Simulation summary

substitutional Sb on the Si site at the Σ3 (112)[11̄0] symmetric tilt grain boundary in CoSi₂ (fluorite structure), one impurity atom per 1.04 nm² by DFT-r2SCAN (remark: not checked against measurements) => energy of the solute at its most stable segregation site minus that on a substitutional site in bulk CoSi₂ -0.68 eV